r2SCAN+SOC run on Hf5Zr3C8 [P3m1] finished: density of states within about 0.4 eV of the Fermi level = 0.185 states/eV per atom
r2SCAN run on KZrTe2 [R3m], Br substituting for Te (site 2 of 2), 1 in 14 (remark: doubtful: the cells may differ in a second way, such as a distortion that only some of them made, so their differences needn't come from the stated change) finished: density of states within about 0.4 eV of the Fermi level = 0.451 states/eV per atom
r2SCAN+rVV10+SOC run on monoclinic Hf2 N4 Sc3 [C2/m], arsenic replacing nitrogen (As_N) (next to 3 Hf and 3 Sc), sublattice concentration 1/12 finished: density of states within about 0.4 eV of the Fermi level = 0.323 states/eV per atom
PBEsol run on orthorhombic Ge1 La4 Te3 [Cmmm] finished: density of states within about 0.4 eV of the Fermi level = 0.468 states/eV per atom
GAM run on tetragonal Al2 Y1 Zn2 [I4/mmm], indium replacing aluminum (In_Al), doped with 10% indium finished: density of states within about 0.4 eV of the Fermi level = 0.264 states/eV per atom
optPBE-vdW run on trigonal Mo2 S5 Se3 Ti2 [P3m1] finished: density of states within about 0.4 eV of the Fermi level = 0.290 states/eV per atom
HLE17 run on TiSi3TaC5 [P3m1] finished: density of states within about 0.4 eV of the Fermi level = 0.208 states/eV per atom
LDA run on orthorhombic Co1 Na2 S2 [Ibam], arsenic replacing sulfur (As_S), sublattice concentration 1/12 finished: density of states within about 0.4 eV of the Fermi level = 0.731 states/eV per atom, spin polarisation near the Fermi level = -17.43 %, net spin moment of the cell = 10.41 μB, largest spin moment on one atom = 1.725 μB
MS-B86bl run on hexagonal Co7 Rh3 [P-6m2], zinc replacing cobalt (Zn_Co) (site 3 of 4), doped with 14.3% zinc finished: density of states within about 0.4 eV of the Fermi level = 0.891 states/eV per atom, spin polarisation near the Fermi level = -36.21 %, net spin moment of the cell = 12.24 μB, largest spin moment on one atom = 1.932 μB
r2SCAN run on tetragonal Pd7 Si2 Y1 [I4/mmm] finished: density of states within about 0.4 eV of the Fermi level = 0.290 states/eV per atom
PBEsol run on Pt4PdCu4 [I4/mmm] finished: density of states within about 0.4 eV of the Fermi level = 0.819 states/eV per atom
r2SCAN+D3(BJ) run on Zr2Pt2Se7Te [P3m1] finished: density of states within about 0.4 eV of the Fermi level = 0.187 states/eV per atom